Computed values

According to DFT-r2SCAN, missing O atom with F added, near the boundary of amorphous Al2O3 on amorphous InGaZn4O7 (6.4 Å into the amorphous InGaZn4O7 from interface 1) (remark: one site in one model; shallow levels aren't counted) has a lowest-formation-energy charge state across the whole amorphous InGaZn4O7 band gap of 1 e.

At the TASK level, extra H atom at an interstitial site near the amorphous HfO2/amorphous InGaZn4O7 interface (3.9 Å into the amorphous InGaZn4O7 from interface 2, bonded to 1 O at charge +1, bonded to 2 Zn at charge -1) (remark: one site in one model; shallow levels aren't counted) shows a lowest-formation-energy charge state across the whole amorphous InGaZn4O7 band gap of 1 e.